Computed values

1. AlSb, doped with 10^19.5 cm⁻³ Be, grown at 900 °C with anion share 1: HSE (33% exact exchange) defect and phase energies with PBEsol corrections in mass action solute supersaturation Δμ -0.109 eV
2. beryllium-doped GaAs containing 40 mol% AlAs, with a dopant concentration of 10^19.5 cm⁻³, grown at 900 °C and anion share 0.7: HSE (33% exact exchange) defect energies in mass action solute supersaturation Δμ -0.0802 eV
3. crystal of GaP with magnesium doping of 10^18.4 per cm³, thermally annealed at 550 °C following 950 °C growth at anion share 0.5 under hydrogen at 10^−1 bar: HSE (33% exact exchange) defect and phase energies in mass action solute supersaturation Δμ 0.0921 eV
4. 10^17.9 cm⁻³ Cd-doped InSe from growth at 650 °C and anion share 1: HSE06 defect energies in mass action solute supersaturation Δμ 0.283 eV
5. 10^20.45 cm⁻³ Cd-doped GaSb from growth at 700 °C and anion share 0.75: HSE (33% exact exchange) defect energies in mass action solute supersaturation Δμ 0.234 eV
6. ZnSe–ZnS alloy (25% ZnS) doped with Li to 10^15.3 cm⁻³, grown at 1000 °C, anion share 0.83 and a hydrogen partial pressure of 10^−1 bar, with a post-growth anneal at 500 °C: HSE (33% exact exchange) defect and phase energies in mass action (remark: hydrogen from H2 or its compound with the anion, whichever gives it the lower chemical potential) solute supersaturation Δμ -1.50 eV
7. CuInSe2, doped with 10^18.6 cm⁻³ Cd, grown at 550 °C with anion share 1 and copper share 1: our DFT code (r2SCAN) solute supersaturation Δμ -0.422 eV
8. (P, O)-codoped GaSe (10^18.65 and 10^16 cm⁻³, respectively) grown at 400 °C and an anion share of 1: HSE06 defect and phase energies in mass-action equilibrium solute supersaturation Δμ 0.886 eV
9. magnesium-doped CuScO2 with a dopant concentration of 10^19.9 cm⁻³, annealed at 775 °C after growth at 1100 °C, an anion share of 1, a copper share of 1 and a hydrogen partial pressure of 10^−2 bar: HSE06 defect energies in mass-action equilibrium (remark: hydrogen from H2 or its compound with the anion, whichever gives it the lower chemical potential) solute supersaturation Δμ -0.144 eV
10. 10^17.7 cm⁻³ Li-doped ZnSe from growth at 850 °C and anion share 1: HSE (33% exact exchange) defect and phase energies in mass action solute supersaturation Δμ -0.522 eV
11. antimony-doped ZnTe containing 10 mol% CdTe, with a dopant concentration of 10^17.9 cm⁻³, grown at 700 °C and anion share 0.1: VASP (PBEsol with hybrid band edges) solute supersaturation Δμ -0.0971 eV
12. (Mg, O)-codoped GaAs (10^16.5 and 10^15 cm⁻³, respectively) grown at 800 °C and an anion share of 0.05: HSE (33% exact exchange) defect and phase energies with PBEsol corrections in mass action solute supersaturation Δμ 0.976 eV